rev-vdW-DF2 run on orthorhombic Sn₂SbNbO₆ (Amm2) finished: conduction-band effective mass = 0.41 m_0
r2SCAN run on Cu3GaN (Pm-3m), at 10 GPa finished: mean atomic volume = 11 Å3/atom
MACE-MPA-0 (machine-learned potential) run on trigonal chromium molybdenum nitride (CrMoN₂) (P-3m1) (remark: without LO-TO splitting) finished: highest Γ-point phonon frequency = 650 cm⁻¹
PBE run on tetragonal calcium lead hafnium oxide (CaPbHf₂O₆) (P4/mmm) finished: conduction-band effective mass = 0.60 m_0
MACE-MPA-0 (machine-learned potential) run on orthorhombic ordered Ta₀.₅Nb₀.₅P (Imm2) finished: mean atomic volume = 15 Å3/atom
PBEsol run on rhombohedral Pb₃Sn₂S₂Se₃ (R3m) finished: Hill-averaged shear modulus GH = 31.46 GPa, Young's modulus E in the Hill approximation = 79.53 GPa, C11 = 96.03 GPa, C12 = 28.71 GPa, C13 = 43.88 GPa, C33 = 80.24 GPa
PBEsol run on cubic carbon (Fd-3m), under biaxial strain of +1% in the (111) plane finished: total (electronic + ionic) dielectric constant = 6; vs experiment: unstrained C (diamond, Fd-3m): static permittivity = 5.7 (dc)
PBE run on rhombohedral manganese cobalt carbide (Mn₃Co₃C₈) (R-3m) finished: mean atomic volume = 9 Å3/atom
MACE-MPA-0 (machine-learned potential) run on CdInS2Cl (P2/m) (remark: without LO-TO splitting) finished: highest Γ-point phonon frequency = 328 cm⁻¹
PBEsol run on hexagonal sodium mercury phosphide (NaHgP) (P6₃mc) finished: formation energy = -0.2 eV per atom
PBEsol run on rhombohedral zinc titanium bromide (ZnTiBr₆) (R-3) finished: theoretical electronic band gap = 1.0 eV
PBE+D3(BJ) run on Mo3TaS6Se2 (P3m1), -3% biaxial strain in the (0001) plane finished: unit cell dimension a = 3.123 Å, c-axis lattice parameter = 24.61 Å, density ρ = 6.541 g/cm³, ⟨dNN⟩ = 2.419 Å, minimum first-shell distance around Mo = 2.382 Å, maximum distance from Mo to its first-shell neighbors = 2.511 Å
PBEsol run on orthorhombic vanadium niobium oxide (VNbO₄) (Pbcn) finished: mean atomic volume = 11 Å3/atom
HSE06@PBE run on Ge2SiN4 (Pm), +3% biaxial strain in the (001) plane finished: theoretical smallest direct gap = 4.003 eV
rigid-ion Morse (force field) run on orthorhombic ordered Ba₀.₅Sr₀.₅ZrO₃ (Amm2), shear strain of +1.5% between the [010] and [001] directions (remark: doubtful) finished: energy relative to the unstrained structure = 1.580 meV atom⁻¹, τ = 2.317 GPa
PBE run on orthorhombic Au₂PbPSb (Amm2), under biaxial strain of +1.5% in the (001) plane finished: DOS near EF (about ±0.2 eV) = 0.420 states/eV per atom, energy relative to the unstrained structure = 3.528 meV atom⁻¹, half-trace of the in-plane stress tensor (compression negative) = 1.334 GPa